DFT results

HSE06 gives a nanosheet of GeSb2S4 (remark: doubtful: the step to a band edge, which was taken from another method's bands, may not hold here) a valence band maximum below the vacuum level of 5.35 eV.

PBE gives a nanosheet of Sn2PtSSe5 (+4.5% biaxial strain in its plane) (remark: doubtful) a valence band maximum below the vacuum level of 6.00 eV.

PBE predicts that a nanosheet of ordered InSe0.5S0.5 (+2.4% biaxial strain in its plane) (remark: doubtful) has a valence band maximum below the vacuum level of 6.27 eV.

PBEsol predicts that a nanosheet of GeBi2Te4 (+0.8% biaxial strain in its plane) (remark: doubtful) has a valence band maximum below the vacuum level of 5.28 eV.

RPBE+D3+SOC predicts that a nanosheet of gallium monotelluride (GaTe) has a valence band maximum below the vacuum level of 5.03 eV.

LDA gives a nanosheet of ordered W0.5Mo0.5Se2 (+1% biaxial strain in its plane) a valence band maximum below the vacuum level of 5.33 eV.

optB88-vdW gives a nanosheet of stannic selenide (SnSe2) a valence band maximum below the vacuum level of 6.27 eV.

PBEsol predicts that a nanosheet of lead monoselenide (PbSe) has a valence band maximum below the vacuum level of 4.42 eV.

revTPSS gives a sheet of BiSbS3 a valence band maximum below the vacuum level of 6.31 eV.

PBE gives a sheet of WSSe (+1.5% uniaxial strain along a shortest lattice vector) (remark: doubtful) a valence band maximum below the vacuum level of 5.08 eV.

PBE predicts that a nanosheet of As4Se4BrClI2 (+2.25% uniaxial strain along a shortest lattice vector) has a valence band maximum below the vacuum level of 5.35 eV.

PBE+D3(BJ) predicts that a nanosheet of ordered In0.5Ga0.5Te (remark: doubtful) has a valence band maximum below the vacuum level of 5.35 eV.

r²SCAN predicts that a nanosheet of ordered InSe0.75S0.25 (+1.6% biaxial strain in its plane) (remark: doubtful) has a valence band maximum below the vacuum level of 6.18 eV.

rSCAN gives a nanosheet of CrMoO6 (remark: doubtful) a valence band maximum below the vacuum level of 9.10 eV.

HSE06 gives a nanosheet of LiBiBr4 (+1% biaxial strain in its plane) a valence band maximum below the vacuum level of 7.61 eV.

PBEsol predicts that a sheet of GaS has a valence band maximum below the vacuum level of 6.34 eV.

HSE06@PBE predicts that a nanosheet of Ge3Si3P4As2 (+1% biaxial strain in its plane) (remark: doubtful) has a valence band maximum below the vacuum level of 5.90 eV.

rVV10 predicts that a nanosheet of germanium(II) sulfide (GeS) (remark: doubtful: it relaxed to a cell whose proportions differ from the given one's by over 8%) has a valence band maximum below the vacuum level of 5.19 eV.

LDA predicts that a nanosheet of WCrO6 (+3% biaxial strain in its plane) (remark: doubtful) has a valence band maximum below the vacuum level of 9.29 eV.

HSEsol predicts that a sheet of GeSe (+2% biaxial strain in its plane) has a valence band maximum below the vacuum level of 4.85 eV.

PBEsol gives a nanosheet of molybdenum(IV) telluride (MoTe2) (+3.6% biaxial strain in its plane) a valence band maximum below the vacuum level of 5.10 eV.

RPBE gives a nanosheet of InGa5Te5Se (+2.25% biaxial strain in its plane) (remark: doubtful) a valence band maximum below the vacuum level of 5.31 eV.

PBE gives a nanosheet of indium monoiodide (InI) (+1.6% biaxial strain in its plane) a valence band maximum below the vacuum level of 4.75 eV.

HSE06@PBE gives a nanosheet of platinum ditelluride (PtTe2) (+1% biaxial strain in its plane) a valence band maximum below the vacuum level of 5.04 eV.